DFT results

cubic Ca3PBr3 [Pm-3m, no. 221]
functional: vdW-DF2
Voigt–Reuss–Hill shear modulus: 23.66 GPa
VRH-averaged elastic modulus E: 58.33 GPa
elastic constant C11: 81.13 GPa
elastic constant C12: 13.92 GPa
elastic constant C44: 18.66 GPa
Poisson's ratio νH in the Hill approximation: 0.232

tetragonal ZrMgN2 [I41/amd, no. 141], (101) face, 8.0 Å film
functional: TM
remark: doubtful: it includes the strain energy of another functional's geometry
surface formation energy: 1.78 J m⁻²

rhombohedral In4SnMgSe8 [R3m, no. 160], neutral indium vacancy (V_In) (6-fold site), 28-atom cell, from the pure elements
functional: optB88-vdW
remark: doubtful: it includes the strain energy of another functional's geometry
E_form: 1.40 eV

trigonal ZrHf2S4Se2 [P-3m1, no. 164], neutral selenium vacancy (V_Se), 36-atom cell, from the pure elements
functional: LDA
remark: doubtful: it includes the strain energy of another functional's geometry
E_form: 3.51 eV